* dreyerite (bismuth orthovanadate), metal: Li, role: cathode: r2SCAN+U average discharge voltage to a 1.5 V cutoff vs. Li metal 2.58 V, capacity for lithium uptake on discharge to 1.5 V 248 mAh/g, ΔV/V (Li half-cell, discharged to 1.5 V) 40 %
* CaBiF7 in P21: DFT-r2SCAN average discharge voltage to a 1.5 V cutoff vs. Li metal 3.96 V, capacity for lithium uptake on discharge to 1.5 V 351 mAh/g, ΔV/V (Li half-cell, discharged to 1.5 V) 9 %
* copper(II) dichromate (CuCr2O7) in P1, no. 1, metal: Li, role: cathode: r2SCAN+U average discharge voltage to a 1.5 V cutoff vs. Li metal 2.89 V, capacity for lithium uptake on discharge to 1.5 V 767 mAh/g, ΔV/V (Li half-cell, discharged to 1.5 V) 14 %
* NaInF4 in I4_1/amd, no. 141, metal: Li, role: cathode: DFT-r2SCAN average discharge voltage to a 1.5 V cutoff vs. Li metal 2.53 V, capacity for lithium uptake on discharge to 1.5 V 376 mAh/g, ΔV/V (Li half-cell, discharged to 1.5 V) 37 %
* thortveitite-type copper(II) pyroarsenate: vdW-DF3-opt2 average discharge voltage to a 1.5 V cutoff vs. Li metal 2.71 V, capacity for lithium uptake on discharge to 1.5 V 551 mAh/g, capacity fraction attributable to Cu if fully reduced 50 %
* lithium hexafluoroplumbate (Li2PbF6) in P-31m, no. 162: r2SCAN+rVV10 average discharge voltage to a 1.5 V cutoff vs. Li metal 3.59 V, capacity for lithium uptake on discharge to 1.5 V 320 mAh/g, ΔV/V (Li half-cell, discharged to 1.5 V) 25 %
* CuPO4 in C2/c, no. 15: vdW-DF3-opt2 average discharge voltage to a 1.5 V cutoff vs. Li metal 3.68 V, capacity for lithium uptake on discharge to 1.5 V 507 mAh/g, capacity fraction attributable to Cu if fully reduced 100 %
* Sn3S13 in Cm, no. 8, metal: Li, role: cathode: r2SCAN+rVV10 average discharge voltage to a 1.5 V cutoff vs. Li metal 2.09 V, capacity for lithium uptake on discharge to 1.5 V 902 mAh/g, ΔV/V (Li half-cell, discharged to 1.5 V) 78 %
* SrBiF7 in P2_1, no. 4: DFT-r2SCAN average discharge voltage to a 1.5 V cutoff vs. Li metal 3.93 V, capacity for lithium uptake on discharge to 1.5 V 312 mAh/g, ΔV/V (Li half-cell, discharged to 1.5 V) 6 %
* LiCuPO4 in I-4, no. 82: vdW-DF3-opt2 average discharge voltage to a 1.5 V cutoff vs. Li metal 3.41 V, capacity for lithium uptake on discharge to 1.5 V 324 mAh/g, capacity fraction attributable to Cu if fully reduced 100 %
* cupric phosphate (Cu3(PO4)2) in P-1, no. 2: DFT-r2SCAN average discharge voltage to a 1.5 V cutoff vs. Li metal 3.29 V, capacity for lithium uptake on discharge to 1.5 V 423 mAh/g, ΔV/V (Li half-cell, discharged to 1.5 V) 32 %, capacity fraction attributable to Cu if fully reduced 100 %
* RbFeF4 in Pbcm: r2SCAN+U average discharge voltage to a 1.5 V cutoff vs. Li metal 2.61 V, capacity for lithium uptake on discharge to 1.5 V 370 mAh/g, ΔV/V (Li half-cell, discharged to 1.5 V) 13 %